Computed values

diamond cubic silicon, Ru_i center, charge +1, spin 1/2, about D2d symmetry, nucleus: Si with 4 Si at 2.36 Å, 6.11 Å from the atom with the most spin, mean of 8 alike by PBEsol on HSE06 geometries (remark: the isotropic part lacks core polarization) → A_iso(²⁹Si) -1.62 MHz, silicon-29 dipolar hyperfine coupling constant (A∥ − A_iso)/2 -0.91 MHz